Crystal	Symmetry	System	Theory	Result
L11 PtPd	-	-	DFT-PBE	a-axis lattice constant 2.785 Å; cell length c 13.75 Å
RhCo	P-6m2	(11-20) surface, 4.0 Å film	DFT-PBE	near-Fermi-level density of states (DOS, window half-width ≈ 0.2 eV) 1.354 states/eV per atom; spin polarisation in the vicinity of the Fermi level -21.58 %; largest local spin magnetic moment μ_spin 2.039 μ_B
Sn3HgSeTe3	Amm2, #38	-	DFT (LDA)	cell volume per atom 29 Å³ per atom
Ga4Al3Sb7	Cm, #8	silicon substitutional on gallium (site 3 of 4), 1 out of 12	DFT-r2SCAN	a-axis lattice constant 7.555 Å; unit cell dimension b 4.373 Å; cell length c 24.90 Å; average distance from the dopant site to its 4 nearest neighbors 2.650 Å; relative change in mean atomic volume 0.471 %
TiNbO4	Cmmm, #65	(100)-oriented surface, 6.6 Å thick film	MACE-MPA-0 (machine-learned potential)	surface energy per unit area 0.5 J/m²
NaLiTi2O4	C2/m, #12	(010)-oriented surface, 4.4 Å thick film	MACE-MPA-0 (machine-learned potential)	surface energy per unit area 1.2 J/m²
La2PtAu	Amm2, #38	(010)-oriented surface, 3.9 Å thick film	DFT-PBEsol	surface energy per unit area 1.0 J/m²
CdHg2Te3	Imm2, #44	(010)-oriented surface, 13.8 Å thick film	PET-OMat-S+D3(BJ) (machine-learned potential)	surface energy per unit area 0.3 J/m²